compound & symmetry & case & theory & remark & specific surface energy [J/m2] \\
\hline
SrAgGe$_{3}$(100) surface & I4mm, No. 107 & thickness t = 4.5 Å & r²SCAN & - & 0.61 \\
CoPt$_{2}$(10$\bar{1}$0) surface & P$\bar{6}$2m, No. 189 & thickness t = 6.3 Å & MACE-MPA-0 (machine-learned potential) & - & 1.81 \\
AgCu4Zn5 & P4/mmm & (110) surface, 8.1 Å film & PBEsol & - & 1.36 \\
Pd$_{2}$InGa(110) surface & P4/mmm, No. 123 & thickness t = 4.3 Å & HSE06 & doubtful: it includes the strain energy of another functional's geometry & 0.95 \\
Y$_{4}$ZnGa$_{3}$(010) surface & Imm2, No. 44 & thickness t = 6.4 Å & HSE06 & doubtful: it includes the strain energy of another functional's geometry & 1.35 \\
WV2O6 & P42/mnm & (100) surface, 4.6 Å film & MACE-MPA-0 (machine-learned potential) & - & 1.10 \\
MgRh2Ni & I-4m2 & (100) surface, 3.7 Å film & PBEsol & - & 1.79 \\
Ti$_{2}$Pd$_{2}$InBi(110) surface & I$\bar{4}$2d, No. 122 & thickness t = 6.6 Å & WC & doubtful: it includes the strain energy of another functional's geometry & 1.60 \\
Rb2SrSn2Se4 & C2/m & (010) surface, 6.3 Å film & PET-OMat-S (machine-learned potential) & - & 0.31 \\
GaAlPSb(010) surface & Cm, No. 8 & thickness t = 10.2 Å & PBEsol & - & 0.56 \\
CdAlSbS(11$\bar{2}$0) surface & R3m, No. 160 & thickness t = 6.4 Å & PET-OMat-S (machine-learned potential) & - & 0.39 \\
GaSb & P42/mnm & (001) surface, 8.7 Å film & vdW-DF2 & doubtful: it includes the strain energy of another functional's geometry & 0.34 \\
IrCu3 & R-3m & (11-20) surface, 3.9 Å film & r2SCAN+SOC & doubtful: it includes the strain energy of another functional's geometry & 2.21 \\
Sc$_{3}$Zr(110) surface & P4/mmm, No. 123 & thickness t = 9.0 Å & HSE06 & doubtful: it includes the strain energy of another functional's geometry & 1.21 \\
Rh$_{5}$NiAl$_{4}$(110) surface & P4/mmm, No. 123 & thickness t = 8.4 Å & r²SCAN & - & 2.12 \\
MgRu$_{2}$Ge$_{2}$(100) surface & I4/mmm, No. 139 & thickness t = 4.2 Å & r2SCAN+SOC & doubtful: it includes the strain energy of another functional's geometry & 1.68 \\